First-principles data

Compound; System; Theory; Remark; Result
a-SiO2 (4.1 OH/nm²); "reaction O-H* + Mo(PhEt)2 → O-Mo(PhEt)(PhEt·H)* (Mo(PhEt)2 = bis(ethylbenzene)molybdenum) at a full inhibitor layer of bis(dimethylamino)dimethylsilane (bound by SiMe2(NMe2)2 + H* → SiC4H12N* + C2H7N; 2.1 per nm²), 1.45 nm² slab cell, gas phase at 10 Pa"; transition-state theory on HSE06-D3(BJ)//r2SCAN+rVV10; "not checked against measurements; one patch of a glass that a learned potential made; the product can fall back, so it assumes a further step that takes 1 s; the slab has a lower form; with estimated vibrations"; "log10 of the net rate per site in s⁻¹, ignoring competing reactions (150 °C) -27.5; log10 of the net rate per site in s⁻¹, ignoring competing reactions (250 °C) -25.2; log10 of the net rate per site in s⁻¹, ignoring competing reactions (350 °C) -23.7"
clean W(110); "reaction Mo(CO)6 → Mo(CO)5* + CO* at a full inhibitor layer of butyltrihydroxysilane (bound by Si(nBu)(OH)3 → SiC4H11O3* + ½ H2; 5.4 per nm²), less one molecule per cell,, 1.48 nm² slab cell, gas phase at 10 Pa"; transition-state theory on rev-vdW-DF2//r2SCAN+rVV10; "not checked against measurements; from a constrained structure, not a true saddle; other bonds change too; the inhibitors move aside, over an unknown barrier; the product can fall back, so it assumes a further step that takes 1 s; the reference layer relaxed to a lower form; with estimated vibrations"; "log10 of the net rate per site in s⁻¹, ignoring competing reactions (150 °C) -27.9; log10 of the net rate per site in s⁻¹, ignoring competing reactions (250 °C) -25.6; log10 of the net rate per site in s⁻¹, ignoring competing reactions (350 °C) -23.9"
pristine TiN(100); "reaction Mo(PhEt)2 → C16H19Mo* + H* (by C-H scission, on the surface's metal atoms; Mo(PhEt)2 = bis(ethylbenzene)molybdenum) at a full inhibitor layer of acetylacetone (enol) (bound by Hacac → C5H7O2* + ½ H2; 3.4 per nm²), less one molecule per cell,, 1.78 nm² slab cell, gas phase at 10 Pa"; transition-state theory on rev-vdW-DF2//r2SCAN+rVV10; "not checked against measurements; a product has no bond to the surface, and might desorb; assumes that the H is carried off; its electronic state is in doubt; with estimated vibrations"; "log10 of the net rate per site in s⁻¹, ignoring competing reactions (150 °C) -19.7; log10 of the net rate per site in s⁻¹, ignoring competing reactions (250 °C) -16.3; log10 of the net rate per site in s⁻¹, ignoring competing reactions (350 °C) -14.0"
amorphous Si3N4 with 4.3 NH2 and 4.3 NH per nm²; reaction N-H* + Si(nBu)(OH)3 → N-Si(nBu)(OH)2* + H2O (Si(nBu)(OH)3 = butyltrihydroxysilane), 1.16 nm² cell, gas at 10 Pa; transition-state theory on ωB97M-V//r2SCAN+rVV10; "r2SCAN+rVV10 missed its lab check on sticking probabilities; its edge-sharing tetrahedra may be unusually reactive; one patch of a glass that a learned potential made; the slab has a lower form; with estimated vibrations"; "log10 of the net rate per site in s⁻¹, ignoring competing reactions (150 °C) -7.3; log10 of the net rate per site in s⁻¹, ignoring competing reactions (250 °C) -6.4; log10 of the net rate per site in s⁻¹, ignoring competing reactions (350 °C) -6.0; log10 of the net rate per site in s⁻¹, ignoring competing reactions (450 °C) -5.7"